wurtzite GaN (space group P63mc), Mn on Ga's site next to a vacancy of Ga, charge -2, spin 3/2, about Cs symmetry, nucleus: Ga with 4 N at 1.94 to 1.96 Å, 3.18 Å from the atom with the most spin | DD-PBE0 on HSE06 geometries (remark: may be spin-contaminated) | nuclear quadrupole coupling constant (NQCC) of gallium-69: 4.99 MHz | net spin within the atom's Voronoi cell: 0.004 electrons